CSe2 [Cmce, no. 64] by r2SCAN (remark: doubtful: it includes the strain energy of another functional's geometry) -> energy relative to the P42/mnm structure -15.49 meV/atom